a-InGaZnO (In:Ga:Zn = 2:1:3), Zn atom (with a share of the trapped electrons; neighbours O at 1.92, 1.97 and 1.97 Å; nearest metal In at 2.80 Å; 4.25 Å from the defect) at interstitial H (charge -1; as a hydroxyl; nearest metals Zn at 2.5 Å, In at 2.7 Å, Zn at 2.7 Å, Zn at 2.8 Å and In at 3.1 Å)
functional: HSE06 on r2SCAN geometries
remark: such values missed their lab check; a learned potential made the glass; metals trap two of the electrons, and in HSE06 such forms are almost never as stable as charge +1; includes a lasting rearrangement of the glass
⁶⁷Zn quadrupole coupling C_Q (eQV_zz/h): 27.5 MHz
η (EFG): 0.43

amorphous In-Ga-Zn oxide (In:Ga:Zn = 2:1:2), Zn atom (with a share of the trapped electrons; neighbours O at 2.10, 2.13, 2.15 and 2.27 Å; nearest metal Ga at 2.61 Å; 1.92 Å from the defect) at an O vacancy (charge 0; the missing O was bonded to 2 Ga and 1 Zn; nearest metals Ga at 1.3 Å, Zn at 1.9 Å, Ga at 2.7 Å, Zn at 2.8 Å and In at 3.4 Å)
functional: LAK on r2SCAN geometries
remark: such values missed their lab check; a learned potential made the glass; includes a lasting rearrangement of the glass; the sign means little, as η is near 1
⁶⁷Zn quadrupole coupling C_Q (eQV_zz/h): -11.8 MHz
η (EFG): 0.97

GaAs (111)A (clean, 2x2 reconstruction), neutral Bi atom on As's site, 1.66 nm² supercell
functional: r2SCAN+rVV10
Bader charge of the Bi atom (in the second atomic layer (a fourfold site)): -0.39 e
Bader charge of the Bi atom (in the second atomic layer (a threefold site)): -0.03 e
q_Bader(Bi), fourth atomic layer: -0.38 e
net atomic charge of Bi from Bader analysis, sixth layer: -0.36 e

MgCp2 adsorbed on hydroxylated bixbyite In2O3(111), with 3.4 bridging OH per nm², coverage 0.56 per nm², intact
functional: ωB97M-V//r2SCAN+rVV10
remark: not checked against measurements; partly dissociated, with a bond stretched by over 18%; a bond of the surface opens
E_slab+ads − E_slab − E_ads,free: -1.49 eV

Si-doped cubic SrTiO3 (Pm-3m) with 6.25% of the Ti sites substituted (1.0×10²¹ cm⁻³), periodic dopants in charge state q = 0, undoped lattice parameters from r2SCAN, w/o SOC
functional: DFT-r2SCAN
remark: the same calculation in HSE06 missed its lab check
computed doped-minus-undoped band gap difference using the host-like band edges: -0.030 eV

gas-phase dissociation CrO2(OH)(OtBu) → CrO(OH)(OtBu) + O
functional: ωB97M-V//ωB97X-D3(BJ)
remark: not checked against measurements; the double hybrid and the other functionals disagree
BDE at 0 K: 3.93 eV

Ga3AlP4 in P-43m, Co on Al's site, an ordered alloy
functional: r2SCAN with HSE06 band edges
remark: a charge may not be stable; this method missed its lab check
lowest stable charge state: -2 e

SiO2 on the polar faces of 4H-SiC, C atom (bonded to 1 H at 1.09 Å and 3 Si at 1.85 to 1.86 Å; bonded to the added H; 3.9 Å into the 4H-SiC from the interface at the Si face (0001) of 4H-SiC) at a Si vacancy with added 2 H (charge -2; 3.4 Å into the 4H-SiC from the interface at the Si face (0001) of 4H-SiC) in a stack
functional: DFT-HSE06
remark: one small model of the interface
ground-state intrinsic atomic orbital (IAO) charge on the carbon atom: -1.00 e

In_Hf defect near the interface between amorphous HfO2 and the amorphous InGaZn4O7 beneath it, d = 1.1 Å from interface 2 into a-HfO2, local coordination 6 × O
functional: HISS
remark: one site in one model; involves a charge at which the stack's own anions bond to each other; not converged with the cell's size; the same calculation in HSE06 missed its lab check
effective correlation energy U_eff at charge state 0: -0.63 eV

aqueous cleavage of the Sn-O bond of Sn(CH3)(OH)2-OSn(OH)2CH3 (a cluster model of a tin-oxo resist) by water, pure-water hydrolysis, 3 explicit water molecules added
functional: PBE0-D3(BJ)/SMD//B3LYP-D4
remark: this method missed its lab check; includes the metal's uptake of water; the metal may hold too few waters; forms with a further bridge, which can be much lower, were left out
Gibbs free energy of association of the separated reactants into the reactant complex at 25 °C: -9.9 kJ mol⁻¹
Gibbs free energy of activation for Sn–O bond cleavage at 25 °C relative to the separated reactants: 12.7 kJ mol⁻¹
relative Gibbs energy of the post-reaction complex (25 °C, separated reactants as zero): -0.1 kJ mol⁻¹

non-crystalline Ga2O3, O atom (bonded to 3 Ga; 3.17 Å from the defect) at an O vacancy holding one H (charge -1; as H on metal; the missing O was bonded to 3 Ga; nearest metals Ga at 1.5 Å, Ga at 1.8 Å, Ga at 2.2 Å, Ga at 3.3 Å and Ga at 3.4 Å)
functional: LAK on r2SCAN geometries
remark: such values missed their lab check; a learned potential made the glass; metals trap two of the electrons
C_Q (e²qQ/h) of ¹⁷O: 5.47 MHz

vacancy of Mo beside O on Te's site in free-standing monolayer 2H-MoTe2
functional: DFT-HSE06
remark: such sites, shapes and spins missed their lab check
Q_B(O) at q = -1: -1.03 e
separation between the O atom and its closest neighbour, Mo, for q = -2: 1.89 Å
Q_B(O) at q = -2: -1.02 e

rutile titanium dioxide in P4_2/mnm, No. 136, chromium substitutional on titanium (CrTi), in the q = +2 charge state
functional: DFT-r2SCAN
remark: such values missed their lab check
oxygen 1s initial-state core-level shift (CLS) in binding energy with respect to the pristine crystal, for the one atom with the lower value among 2 inequivalent types 1.7 Å from the center of the defect: 1.30 eV
initial-state O 1s core-level binding energy shift relative to the pristine crystal, averaged over 2 atoms at 1.7 Å from the defect center (higher value of 2 inequivalent site types at that distance): 1.42 eV
mean initial-state O 1s binding energy shift of 2 atoms at 2.0 Å from the defect centre, relative to the pristine crystal: 0.27 eV
O 1s initial-state CLS (binding-energy scale, perfect-crystal reference) of one atom at a distance of 2.2 Å from the defect centre: 0.04 eV
O 1s initial-state CLS (binding-energy scale, perfect-crystal reference) of one atom at a distance of 3.3 Å from the defect centre: -0.04 eV
mean initial-state O 1s binding energy shift of 3 atoms at 3.4 Å from the defect centre, relative to the pristine crystal: 0.02 eV

rock salt AlN with Mg on 12.5% of the cation sites and Hf on 12.5% of the cation sites, stress-free, one quasi-random Al36Mg6Hf6N48 cell
functional: r2SCAN+rVV10
remark: this method missed its lab check
relative energy (wurtzite phase = 0): 215.7 meV per formula unit

a-InGaZnO (In:Ga:Zn = 5:1:6), O atom (bonded to 2 In and 1 Zn; 1.52 Å from the defect) at interstitial H (charge +1; as a hydroxyl; nearest metals Zn at 2.2 Å, In at 2.5 Å, Zn at 2.5 Å, In at 2.5 Å and In at 2.6 Å)
functional: DFT-r2SCAN
remark: not checked against measurements; a learned potential made the glass; without the cell's charged background, about 0.2 eV higher per unit of positive charge; with the core hole its sign may differ
O 1s XPS binding energy shift (initial-state approximation) referenced to the mean of all O sites in the defect-free film: -0.05 eV
initial-state contribution to the O 1s binding energy shift, referenced to the same atom with no defect present: 0.35 eV

β-Si3N4(0001) with 6.0 NH2 and 6.0 NH per nm², band of the rock of CH2 bonded to C and N (mixed with the rock of CH3 bonded to C; the lower in wavenumber of 2 such; one mode per cell) at the reacting site after the step N-Hf(NH2)(NEtMe)2* + NH3 → N-Hf(NH2)2(NEtMe)* + HNEtMe (earlier: Hf(NEtMe)4 binds at N-H and loses NEtMe as HNEtMe, then NH3 replaces the grafted group's NEtMe with NH2, releasing HNEtMe), 1.5 nm² cell
functional: r2SCAN+rVV10
remark: not checked against measurements; the product may have lower forms
IR intensity per cell with the field normal to the surface: 1.4 km/mol

otherwise H-covered Ge(001)-2×1, reaction SiCl3* + H* → SiCl2* + HCl(g) (elimination from an adsorbed fragment; the group's Cl leaves with the other site's H, and its Si atom bonds to that site) at neighbouring atoms of two dimers in one row (Ge-SiCl3 and Ge-H), 2.56 nm² cell
functional: transition-state theory on RPBE//r2SCAN+rVV10
remark: not checked against measurements
log10 k (k in s⁻¹) at 300 °C: -6.8
log10 k (k in s⁻¹) at 400 °C: -3.7
log10 k (k in s⁻¹) at 500 °C: -1.4

hydroxylated hexagonal La2O3(0001) surface with 10.0 OH/nm², reaction O-H* + O-AlMe(OiPr)* → (O)2Al(OiPr)* + CH4 (later ligand exchange; following O-H* + AlMe2(OiPr) → O-AlMe(OiPr)* + CH4; the grafted Al is bonded to one O and one OH of the surface), 1.20 nm² supercell
functional: transition-state theory on RPBE//r2SCAN+rVV10
remark: r2SCAN+rVV10 missed its lab check on barriers; may be largely strain
log10 k (k in s⁻¹) at 100 °C: 0.6
log10 k (k in s⁻¹) at 200 °C: 3.2
log10 k (k in s⁻¹) at 300 °C: 4.9
log10 k (k in s⁻¹) at 400 °C: 6.1

one Br atom on free-standing graphene with a Stone-Wales defect
functional: transition-state theory on r2SCAN+rVV10
remark: not checked against measurements; bonds of the sheet break open; the atom probably desorbs more easily than it passes; rough, by a factor of ten or more; no tunnelling
base-10 logarithm of the through-sheet barrier-crossing rate in s⁻¹ (from the landing position, 25 °C): -114.9
log10 of the frequency factor in s⁻¹ for through-sheet crossing from the as-landed state at 25 °C: 11.0
base-10 logarithm of the through-sheet barrier-crossing rate in s⁻¹ (from the landing position, 400 °C): -44.7
log10 of the frequency factor in s⁻¹ for through-sheet crossing from the as-landed state at 400 °C: 11.1

Ti diffusion along the Σ3(112)[1-10] symmetric tilt GB in fcc Al
functional: RPBE
remark: the same calculation in r2SCAN missed its lab check
Ti–V pair migration energy along [1-10] (Al sites): 1.05 eV
Ti–V pair migration energy along [11-1] (Al sites): 1.41 eV
migration energy of the Ti interstitial or interstitialcy along [1-10]: 0.83 eV
migration energy of the Ti interstitial or interstitialcy along [11-1]: 1.12 eV

a-InGaZnO (In:Ga:Zn = 1:4:1), O atom (bonded to 1 In and 2 Ga; 2.97 Å from the defect) at an O vacancy (charge 0; the missing O was bonded to 3 Ga; nearest metals Ga at 1.5 Å, Ga at 1.7 Å, Ga at 2.5 Å, Ga at 3.3 Å and Ga at 3.5 Å)
functional: DFT-r2SCAN
remark: not checked against measurements; a learned potential made the glass; with the core hole its sign may differ
O 1s XPS binding energy shift (initial-state approximation) referenced to the mean of all O sites in the defect-free film: -0.37 eV
initial-state contribution to the O 1s binding energy shift, referenced to the same atom with no defect present: 0.04 eV

SiC (silicon carbide) in P6_3mc, No. 186, C_i at the C-core vacancy-type Frank partial dislocation, 4H polytype, b = 1/4[0001], u = ⟨11-20⟩, stacking-fault plane (0001), lowest-energy core model found, linear defect density 1 per 12.3 Å
functional: HSE06 on r2SCAN geometries
remark: the same calculation in r2SCAN missed its lab check in Si; the core shifts or is rebuilt, so it depends on the defects' spacing; may include the metastable core's own relaxation
binding energy to the dislocation (positive = attractive) at a Fermi level 0.74 eV above the VBM: 4.66 eV
binding energy to the dislocation (positive = attractive) at a Fermi level 2.27 eV above the VBM: 5.03 eV

a-InGaZnO (In:Ga:Zn = 1:3:6), Ga atom (bonded to 4 O; 2.48 Å from the defect) at interstitial H (charge -1; as a hydroxyl; nearest metals Zn at 2.5 Å, Ga at 2.5 Å, Zn at 2.5 Å, Ga at 2.7 Å and Zn at 3.0 Å)
functional: DFT-r2SCAN
remark: such values missed their lab check; a learned potential made the glass; metals trap two of the electrons, and in HSE06 such forms are almost never as stable as charge +1; includes a lasting rearrangement of the glass
C_Q(⁷¹Ga): 17.0 MHz
η (EFG): 0.26

reaction TiCl4* → TiCl3* + Cl* on Al-terminated γ-TiAl(110) precovered with 8.8 H per nm², supercell area of 1.37 nm²
functional: rev-vdW-DF2
remark: this method missed its lab check on clean surfaces' barriers
energy barrier for the surface reaction from the adsorbed initial state: 0.48 eV
E_TS relative to the gas-phase reactant: -1.93 eV
ΔE_a,app (covered − clean), with gas-phase reference states: -0.07 eV